First-principles data

PBEsol gives CsMoSO6 in P312 (remark: doubtful) a V/N of 16 Å³/atom. LDA predicts that Mg₂Sc₂Cu in I4/mmm (remark: doubtful: it includes the strain energy of another functional's geometry) has an enthalpy of formation of -0.1 eV atom⁻¹. MS-PBEl gives Sr₄CdS₅ in I4/m (remark: doubtful: it includes the strain energy of another functional's geometry) an enthalpy of formation of -1.8 eV atom⁻¹. AM05 predicts that MgMo₅Te₈ in F4̄3m has an enthalpy of formation of 0.1 eV atom⁻¹. HSE06 gives Au3Si in Pm-3m an elastic stiffness constant C44 of 9.62 GPa, an isotropic Poisson ratio (VRH) of 0.461, a longitudinal wave velocity of the polycrystalline aggregate of 3.136 km/s, a polycrystalline transverse sound velocity of 0.844 km/s and a Debye temperature ΘD from the average sound velocity of 111.4 K. LDA (VWN) predicts that WCo2Pt in I-4m2 (spins ferromagnetic) has a magnetization M of 0.3 μB/atom. PBEsol predicts that GaAlNSb in P2/m has a computed energy band gap of 0.0 eV. r²SCAN gives Cr₄N in Pm3̄m an isotropic Poisson ratio (VRH) of 0.355, a longitudinal wave velocity of the polycrystalline aggregate of 7.820 km/s, a polycrystalline transverse sound velocity of 3.705 km/s and a Debye temperature ΘD from the average sound velocity of 565.1 K. BEEF-vdW predicts that Mg₂AgAlTe₄ in I4̄2m (-1.5% (100) biaxial strain) has a V/N of 33 Å³/atom. PET-OMat-S (machine-learned potential) gives TaCo in P2₁/m an isotropic shear modulus μ (Hill approximation) of 80.89 GPa, a Young's modulus E in the Hill approximation of 216.4 GPa, an isotropic Poisson ratio (VRH) of 0.338, a longitudinal wave velocity of the polycrystalline aggregate of 4.885 km/s, a polycrystalline transverse sound velocity of 2.417 km/s and a Debye temperature ΘD from the average sound velocity of 332.1 K. r2SCAN+rVV10 gives Pb₄SnS₃Te₂ in R3m a density of 7.490 g/cm3, a mean nearest-neighbour (NN) spacing of 3.016 Å, a cell parameter a of 4.340 Å, a length of lattice vector c of 52.96 Å and a mean distance d_avg of the 6 nearest atoms from the Pb site of 3.077 Å. HSE06 predicts that Ca₃MgC₄N₈ in R3̄m (remark: without LO-TO splitting) has a highest optical phonon frequency at Γ of 2118 cm⁻¹. rev-vdW-DF2 predicts that TiSn₃S₆Te₂ in P3m1 has an enthalpy of formation of -0.6 eV atom⁻¹. HSE06 gives RbCuWO₄ in I4̄ (-3% (001) biaxial strain) a cell parameter a of 5.738 Å, a density of 4.863 g/cm3, a mean nearest-neighbour (NN) spacing of 1.975 Å and a shortest bond length from Rb to its first coordination sphere of 2.874 Å. r²SCAN predicts that ordered In₀.₄Ga₀.₄Al₀.₂Sb in C222₁ (-0.5% (001) biaxial strain) has a maximum distance from Al to its first-shell neighbors of 2.674 Å. r²SCAN predicts that PbO in Fm3̄m (same cell size and shape as BaO) has a mean nearest-neighbour (NN) spacing of 2.771 Å and a mean distance d_avg of the 6 nearest atoms from the Pb site of 2.771 Å.